{"compound": "BaP4Te2", "space_group": "Pnma", "system": "O dopant on a P site, 4c site (0.1, 0.25, 0.67)", "method": "r²SCAN+rVV10 with HSE06 band edges", "remark": "further charges may be stable", "zero-phonon energy for electron capture at a centre of charge +1 [eV]": 0.91, "Franck–Condon relaxation energy on electron trapping by the +1 charge state [eV]": 0.46, "mean phonon energy Eph for capture of an electron by the +1 charge state [meV]": 22, "HR factor S, lower limit (e⁻ capture, charge state +1)": 21.2, "classical activation energy for non-radiative electron capture by a centre of charge +1 [eV]": 0.12, "luminescence band maximum for radiative capture of an electron by the defect with charge +1 [eV]": 0.46}
{"compound": "Ba3MgNb2O9", "space_group": "P-3m1", "system": "O vacancy, site 6i at 0.17 0.83 0.67", "method": "r²SCAN with HSE06 band edges", "remark": "further charges may be stable", "no. of unpaired electrons for defect charge +2": 0.00, "no. of unpaired electrons for defect charge +1": 1, "no. of unpaired electrons for defect charge 0": 0.00}